With r2SCAN meta-GGA, we obtain for Cs2 I5 Sc1 (P4/mmm) (remark: doubtful) a mean electron mass of 2.62 electron masses.